Computed values

At the r2SCAN+rVV10 level, diyttrium tritelluride (C2/m) shows a phonon free energy at 50 K of 20 meV per atom, a phonon free energy at 100 K of 13 meV per atom, a phonon free energy at 200 K of -14 meV per atom, a phonon free energy at 298 K of -53 meV per atom, a phonon free energy at 600 K of -218 meV per atom and a phonon free energy at 1000 K of -495 meV per atom.

According to r2SCAN+rVV10, BaSn2Te3 (P-3m1) has a phonon free energy at 50 K of 12 meV per atom, a phonon free energy at 100 K of 2 meV per atom, a phonon free energy at 200 K of -33 meV per atom, a phonon free energy at 298 K of -81 meV per atom, a phonon free energy at 600 K of -272 meV per atom and a phonon free energy at 1000 K of -585 meV per atom.